At the PBE level, MnRu2Co in Imm2 (in the unit cell of MnFe2Co) shows a theoretical electronic band gap of 0.00 eV.